Computed values

- TiZn2 on top of α-Ga2O3(0001): r²SCAN interface energy -4.04 J/m²
- NbAu2 on top of Ge(111): r²SCAN interface energy 0.91 J/m²
- YCu2 on top of CdTe(110): r²SCAN interface energy -0.90 J/m²
- ZrGa2 on top of InP(001): r²SCAN interface energy 0.45 J/m²
- PdAs2 on top of Si(001): r²SCAN interface energy 0.84 J/m²
- VPd3 on top of O-terminated diamond(001): r²SCAN interface energy -2.76 J/m²
- Ca2In on top of Cd2SeTe(001): r²SCAN interface energy -2.55 J/m²
- Ca5Si3 on top of Si(110): r²SCAN interface energy 0.57 J/m²
- ScNi on top of α-Ga2O3(0001): r²SCAN interface energy -5.10 J/m²
- Ti3Ga on H-terminated diamond(110): r²SCAN interface energy 1.16 J/m²
- CoSi2 on top of CdTe(110): r²SCAN interface energy 1.36 J/m²
- Zr2Si on top of O-terminated diamond(110): r²SCAN interface energy -3.05 J/m²
- Ta5Si3 on top of Si(111), with interfacial La: r²SCAN interface energy 1.00 J/m²
- AuSn on AlGaN2(000-1): r²SCAN interface energy 1.87 J/m²
- ZrRu2 on top of Si(110): r²SCAN interface energy -0.03 J/m²
- VCoSi on top of c-BN(001): r²SCAN interface energy 4.38 J/m²